Computed values

With r²SCAN+rVV10 + harmonic transition-state theory on rescaled r²SCAN geometries and vibrations, we obtain for boron diffusing interstitially in Al3Sc in No. 221 (remark: not checked against measurements) a base-10 logarithm of the diffusivity D (m²/s) at 100 °C of -28.8, a base-10 logarithm of the diffusivity D (m²/s) at 400 °C of -18.6, a base-10 logarithm of the diffusivity D (m²/s) at 800 °C of -13.9, an Arrhenius activation energy E_a of diffusion at 400 °C of 1.69 eV and a base-10 logarithm of the Arrhenius prefactor for diffusion in m²/s at 400 °C of -5.9.

Calculations on fluorine diffusing interstitially in NTa in No. 187 (in the slowest direction, within the (001) plane) with r²SCAN+rVV10 + harmonic transition-state theory on rescaled r²SCAN geometries and vibrations (remark: not checked against measurements; a lower path may have been missed) yield a base-10 logarithm of the diffusivity D (m²/s) at 100 °C of -72.2, a base-10 logarithm of the diffusivity D (m²/s) at 400 °C of -42.7, a base-10 logarithm of the diffusivity D (m²/s) at 800 °C of -29.0, an Arrhenius activation energy E_a of diffusion at 400 °C of 4.91 eV and a base-10 logarithm of the Arrhenius prefactor for diffusion in m²/s at 400 °C of -6.0.

Calculations on nitrogen diffusing interstitially in Ti in No. 194 (in the fastest direction, along [001]) with r²SCAN + harmonic transition-state theory (remark: this method missed its lab check on diffusivities) yield a base-10 logarithm of the diffusivity D (m²/s) at 100 °C of -39.3, a base-10 logarithm of the diffusivity D (m²/s) at 400 °C of -24.4, a base-10 logarithm of the diffusivity D (m²/s) at 800 °C of -17.5, an Arrhenius activation energy E_a of diffusion at 400 °C of 2.48 eV and a base-10 logarithm of the Arrhenius prefactor for diffusion in m²/s at 400 °C of -5.9.

Calculations on iodine diffusing interstitially in Rh in No. 225 (on the way I takes a site of Rh and pushes that atom out) with r²SCAN + harmonic transition-state theory (remark: not checked against measurements; the small cell strains the interstitial, raising its energy; the small cell strains the saddle, raising its energy; one saddle of the network is mostly a move of host atoms, with an assumed prefactor; the barrier differs much at the rougher settings that chose the path; most of the impurity would be trapped at vacancies, so a measured diffusivity would be lower) yield a base-10 logarithm of the diffusivity D (m²/s) at 100 °C of -17.7, a base-10 logarithm of the diffusivity D (m²/s) at 400 °C of -12.7, a base-10 logarithm of the diffusivity D (m²/s) at 800 °C of -10.4, an Arrhenius activation energy E_a of diffusion at 400 °C of 0.83 eV and a base-10 logarithm of the Arrhenius prefactor for diffusion in m²/s at 400 °C of -6.5.

Calculations on oxygen diffusing interstitially in Ta in No. 229 with PBEsol + harmonic transition-state theory on rescaled r²SCAN geometries and vibrations (remark: the same calculation in r2SCAN missed its lab check on diffusivities) yield a base-10 logarithm of the diffusivity D (m²/s) at 100 °C of -20.3, a base-10 logarithm of the diffusivity D (m²/s) at 400 °C of -14.3, a base-10 logarithm of the diffusivity D (m²/s) at 800 °C of -11.5, an Arrhenius activation energy E_a of diffusion at 400 °C of 1.00 eV and a base-10 logarithm of the Arrhenius prefactor for diffusion in m²/s at 400 °C of -6.8.

Calculations on helium diffusing interstitially in Si2Ti in No. 70 (with a the shortest axis and c the longest, in the slowest direction, along [010]) with r²SCAN+rVV10 + harmonic transition-state theory on rescaled r²SCAN geometries and vibrations (remark: not checked against measurements; most of the impurity would be trapped at vacancies, so a measured diffusivity would be lower) yield a base-10 logarithm of the diffusivity D (m²/s) at 100 °C of -10.0, a base-10 logarithm of the diffusivity D (m²/s) at 400 °C of -8.6, a base-10 logarithm of the diffusivity D (m²/s) at 800 °C of -8.0, an Arrhenius activation energy E_a of diffusion at 400 °C of 0.22 eV and a base-10 logarithm of the Arrhenius prefactor for diffusion in m²/s at 400 °C of -6.9.

Calculations on an additional N atom in a-W2N (mean over cells, no tunneling) with r²SCAN + harmonic transition-state theory (remark: not checked against measurements; the glass itself settled at a site, which makes this unsure; the glass itself settled at a saddle, which makes this unsure; leaves out a cell with no converged saddle; exchange with the host's own atoms wasn't searched, and may be easier; for H in metallic glasses such barriers are mostly above the measured ones; a learned potential made the glass; may be off by several orders of magnitude) yield a lg(D/(m²·s⁻¹)) at 25 °C of -50.5, a lg(D/(m²·s⁻¹)) at 100 °C of -41.6 and a lg(D/(m²·s⁻¹)) at 400 °C of -26.0.

Calculations on F migration by the interstitial mechanism in W in Im-3m with PBEsol + harmonic transition-state theory on rescaled r²SCAN geometries and vibrations (remark: not checked against measurements; most of the impurity would be trapped at vacancies, so a measured diffusivity would be lower) yield a base-10 logarithm of the diffusivity D (m²/s) at 100 °C of -11.4, a base-10 logarithm of the diffusivity D (m²/s) at 400 °C of -9.5, a base-10 logarithm of the diffusivity D (m²/s) at 800 °C of -8.5, an Arrhenius activation energy E_a of diffusion at 400 °C of 0.33 eV and a base-10 logarithm of the Arrhenius prefactor for diffusion in m²/s at 400 °C of -7.0.

With r²SCAN+rVV10 + harmonic transition-state theory on rescaled r²SCAN geometries and vibrations, we obtain for H migration by the interstitial mechanism in TiAlN2 in I41/amd (no tunneling, in the fastest direction, within the (001) plane) (remark: not checked against measurements; most of the impurity would be trapped at vacancies, so a measured diffusivity would be lower) a base-10 logarithm of the diffusivity D (m²/s) at 100 °C of -10.5, a base-10 logarithm of the diffusivity D (m²/s) at 400 °C of -8.8, a base-10 logarithm of the diffusivity D (m²/s) at 800 °C of -7.9, an Arrhenius activation energy E_a of diffusion at 400 °C of 0.30 eV and a base-10 logarithm of the Arrhenius prefactor for diffusion in m²/s at 400 °C of -6.5.

Calculations on fluorine diffusing interstitially in CTa in No. 225 (at rest F takes a site of C and pushes that atom out) with PBEsol + harmonic transition-state theory on rescaled r²SCAN geometries and vibrations (remark: not checked against measurements; one saddle of the network is mostly a move of host atoms, with an assumed prefactor; most of the impurity would be trapped at vacancies, so a measured diffusivity would be lower) yield a base-10 logarithm of the diffusivity D (m²/s) at 100 °C of -25.8, a base-10 logarithm of the diffusivity D (m²/s) at 400 °C of -17.9, a base-10 logarithm of the diffusivity D (m²/s) at 800 °C of -14.2, an Arrhenius activation energy E_a of diffusion at 400 °C of 1.31 eV and a base-10 logarithm of the Arrhenius prefactor for diffusion in m²/s at 400 °C of -8.1.

Calculations on an additional F atom in a-Mo2C (mean over cells, no tunneling) with RPBE + harmonic transition-state theory on rescaled r²SCAN geometries and vibrations (remark: not checked against measurements; a most stable site has a host atom moved to another place, and a lower one may have been missed; an unconverged hop may be higher; a site's energy may be too low, if the glass itself settled; for H in metallic glasses such barriers are mostly above the measured ones; a learned potential made the glass; may be off by several orders of magnitude) yield a lg(D/(m²·s⁻¹)) at 25 °C of -42.0, a lg(D/(m²·s⁻¹)) at 100 °C of -35.0 and a lg(D/(m²·s⁻¹)) at 400 °C of -22.5.

With r²SCAN + harmonic transition-state theory, we obtain for O migration by the interstitial mechanism in Mo in Im-3m (remark: this method missed its lab check on diffusivities; in at least one functional the barrier is too small to resolve; rough, as the barrier is comparable to kT) a base-10 logarithm of the diffusivity D (m²/s) at 100 °C of -8.5, a base-10 logarithm of the diffusivity D (m²/s) at 400 °C of -8.3, a base-10 logarithm of the diffusivity D (m²/s) at 800 °C of -8.2, an Arrhenius activation energy E_a of diffusion at 400 °C of 0.03 eV and a base-10 logarithm of the Arrhenius prefactor for diffusion in m²/s at 400 °C of -8.1.

Calculations on F migration by the interstitial mechanism in ScAl in Pm-3m with r²SCAN + harmonic transition-state theory (remark: not checked against measurements) yield a base-10 logarithm of the diffusivity D (m²/s) at 100 °C of -21.3, a base-10 logarithm of the diffusivity D (m²/s) at 400 °C of -14.9, a base-10 logarithm of the diffusivity D (m²/s) at 800 °C of -11.9, an Arrhenius activation energy E_a of diffusion at 400 °C of 1.07 eV and a base-10 logarithm of the Arrhenius prefactor for diffusion in m²/s at 400 °C of -6.9.

With PBEsol + harmonic transition-state theory on rescaled r²SCAN geometries and vibrations, we obtain for helium diffusing interstitially in Al2Cu in No. 140 (in the slowest direction, within the (001) plane) (remark: not checked against measurements; most of the impurity would be trapped at vacancies, so a measured diffusivity would be lower) a base-10 logarithm of the diffusivity D (m²/s) at 100 °C of -18.8, a base-10 logarithm of the diffusivity D (m²/s) at 400 °C of -13.2, a base-10 logarithm of the diffusivity D (m²/s) at 800 °C of -10.5, an Arrhenius activation energy E_a of diffusion at 400 °C of 0.94 eV and a base-10 logarithm of the Arrhenius prefactor for diffusion in m²/s at 400 °C of -6.1.

Calculations on fluorine diffusing interstitially in Ni2Si in No. 62 (in the fastest direction, along [010]) with r²SCAN+rVV10 + harmonic transition-state theory on rescaled r²SCAN geometries and vibrations (remark: not checked against measurements; most of the impurity would be trapped at vacancies, so a measured diffusivity would be lower) yield a base-10 logarithm of the diffusivity D (m²/s) at 100 °C of -11.9, a base-10 logarithm of the diffusivity D (m²/s) at 400 °C of -9.7, a base-10 logarithm of the diffusivity D (m²/s) at 800 °C of -8.7, an Arrhenius activation energy E_a of diffusion at 400 °C of 0.36 eV and a base-10 logarithm of the Arrhenius prefactor for diffusion in m²/s at 400 °C of -7.0.

Calculations on N migration by the interstitial mechanism in Ir in Fm-3m with PBEsol + harmonic transition-state theory on rescaled r²SCAN geometries and vibrations (remark: the same calculation in r2SCAN missed its lab check on diffusivities) yield a base-10 logarithm of the diffusivity D (m²/s) at 100 °C of -35.3, a base-10 logarithm of the diffusivity D (m²/s) at 400 °C of -22.3, a base-10 logarithm of the diffusivity D (m²/s) at 800 °C of -16.3, an Arrhenius activation energy E_a of diffusion at 400 °C of 2.16 eV and a base-10 logarithm of the Arrhenius prefactor for diffusion in m²/s at 400 °C of -6.1.

Calculations on B migration by the interstitial mechanism in Co in P63/mmc (ferromagnetic, in the fastest direction, within the (001) plane) with RPBE + harmonic transition-state theory (remark: this method missed its lab check on diffusivities) yield a base-10 logarithm of the diffusivity D (m²/s) at 100 °C of -17.7, a base-10 logarithm of the diffusivity D (m²/s) at 400 °C of -12.4, a base-10 logarithm of the diffusivity D (m²/s) at 800 °C of -9.9, an Arrhenius activation energy E_a of diffusion at 400 °C of 0.89 eV and a base-10 logarithm of the Arrhenius prefactor for diffusion in m²/s at 400 °C of -5.7.

With RPBE + harmonic transition-state theory on rescaled r²SCAN geometries and vibrations, we obtain for sulfur diffusing interstitially in AlIr in No. 221 (remark: not checked against measurements; the real crystal is probably full of vacancies, unlike this ideal one; the small cell strains the interstitial, raising its energy; the small cell strains the saddle, raising its energy; most of the impurity would be trapped at vacancies, so a measured diffusivity would be lower) a base-10 logarithm of the diffusivity D (m²/s) at 100 °C of -16.3, a base-10 logarithm of the diffusivity D (m²/s) at 400 °C of -12.2, a base-10 logarithm of the diffusivity D (m²/s) at 800 °C of -10.4, an Arrhenius activation energy E_a of diffusion at 400 °C of 0.67 eV and a base-10 logarithm of the Arrhenius prefactor for diffusion in m²/s at 400 °C of -7.2.

Calculations on nitrogen diffusing interstitially in Ni3Si in No. 221 with r²SCAN + harmonic transition-state theory (remark: not checked against measurements; reaching this path from the most stable site may cost more) yield a base-10 logarithm of the diffusivity D (m²/s) at 100 °C of -21.5, a base-10 logarithm of the diffusivity D (m²/s) at 400 °C of -14.4, a base-10 logarithm of the diffusivity D (m²/s) at 800 °C of -11.1, an Arrhenius activation energy E_a of diffusion at 400 °C of 1.19 eV and a base-10 logarithm of the Arrhenius prefactor for diffusion in m²/s at 400 °C of -5.5.

Calculations on N migration by the interstitial mechanism in PtAl2 in Fm-3m with r²SCAN+rVV10 + harmonic transition-state theory on rescaled r²SCAN geometries and vibrations (remark: not checked against measurements; a lower, broken-up form of the interstitial isn't counted) yield a base-10 logarithm of the diffusivity D (m²/s) at 100 °C of -13.7, a base-10 logarithm of the diffusivity D (m²/s) at 400 °C of -10.4, a base-10 logarithm of the diffusivity D (m²/s) at 800 °C of -8.9, an Arrhenius activation energy E_a of diffusion at 400 °C of 0.55 eV and a base-10 logarithm of the Arrhenius prefactor for diffusion in m²/s at 400 °C of -6.3.

Calculations on an additional H atom in a-WSi2 (mean over cells, no tunneling) with r²SCAN + harmonic transition-state theory (remark: not checked against measurements; a cell of the glass isn't fully settled; the chain of hops may not join up in DFT; for H in metallic glasses such barriers are mostly above the measured ones; a learned potential made the glass; may be off by several orders of magnitude) yield a lg(D/(m²·s⁻¹)) at 25 °C of -24.4, a lg(D/(m²·s⁻¹)) at 100 °C of -20.8 and a lg(D/(m²·s⁻¹)) at 400 °C of -14.4.

With r²SCAN+rVV10 + harmonic transition-state theory on rescaled r²SCAN geometries and vibrations, we obtain for fluorine diffusing interstitially in Al3Ru2 in No. 139 (in the slowest direction, along [001]) (remark: not checked against measurements; the barrier differs much at the rougher settings that chose the path; most of the impurity would be trapped at vacancies, so a measured diffusivity would be lower) a base-10 logarithm of the diffusivity D (m²/s) at 100 °C of -37.5, a base-10 logarithm of the diffusivity D (m²/s) at 400 °C of -23.8, a base-10 logarithm of the diffusivity D (m²/s) at 800 °C of -17.5, an Arrhenius activation energy E_a of diffusion at 400 °C of 2.27 eV and a base-10 logarithm of the Arrhenius prefactor for diffusion in m²/s at 400 °C of -6.8.

With r²SCAN + harmonic transition-state theory, we obtain for fluorine diffusing interstitially in AlTi in No. 123 (in the slowest direction, within the (001) plane) (remark: not checked against measurements; run without spin, though r2SCAN would give the crystal moments) a base-10 logarithm of the diffusivity D (m²/s) at 100 °C of -16.0, a base-10 logarithm of the diffusivity D (m²/s) at 400 °C of -11.8, a base-10 logarithm of the diffusivity D (m²/s) at 800 °C of -9.8, an Arrhenius activation energy E_a of diffusion at 400 °C of 0.70 eV and a base-10 logarithm of the Arrhenius prefactor for diffusion in m²/s at 400 °C of -6.5.

Calculations on an extra F atom in amorphous TiSi (mean over cells, no tunneling) with RPBE + harmonic transition-state theory on rescaled r²SCAN geometries and vibrations (remark: not checked against measurements; a site's energy may be too low, if the glass itself settled; a most stable site has a host atom moved to another place, and a lower one may have been missed; a saddle's energy may be too low, if the glass itself settled; for H in metallic glasses such barriers are mostly above the measured ones; a learned potential made the glass; may be off by several orders of magnitude) yield a lg(D/(m²·s⁻¹)) at 25 °C of -34.4, a lg(D/(m²·s⁻¹)) at 100 °C of -28.8 and a lg(D/(m²·s⁻¹)) at 400 °C of -18.8.